Simulation summary

Task: estimate the PBE result for HfSnC2 (Cm) (+3% shear strain between [010] and [001]).
Answer: calculated direct band gap 1.899 eV

Task: estimate the PBEsol result for FeB2 (No. 191) (-2.4% [0001] uniaxial strain) (remark: doubtful).
Answer: energy difference ΔE with respect to the unstrained lattice 2.418 meV atom⁻¹

Task: estimate the PBEsol result for HfZr3O8 (C2/m).
Answer: electron effective mass m* 0.77 m_e

Task: estimate the PBE result for Ag2CuSn (P3m1).
Answer: density of electronic states g(E) within roughly 0.2 eV on either side of the Fermi level 0.363 states/eV per atom and average Fermi velocity 9.172 10⁵ m/s

Q: What does PBEsol give for SiO2 (No. 33) (+3.6% strain along [001], no Poisson relaxation) (remark: doubtful)?
A: The orientationally averaged effective hole mass (harmonic average) is 2.720 m_e.

Task: estimate the PBE result for SrTiO3 (Pm-3m) (on the lattice of SrHfO3).
Answer: calculated direct band gap 1.929 eV
In the lab, unstrained SrTiO3 (cubic perovskite, Pm-3m) shows a smallest direct gap of 3.75 eV (Γ-Γ).

Task: estimate the rVV10 result for GeScSb3S7 (P3m1).
Answer: atomic volume 23.7 Å³ per atom

Q: What does CHGNet 0.3.0 (machine-learned potential) give for ScGaO3 (No. 8) (-0.8% equibiaxial strain in (010))?
A: The energy difference ΔE with respect to the unstrained lattice is 1.060 meV atom⁻¹ and the mean in-plane stress (negative in compression) is -1.844 GPa.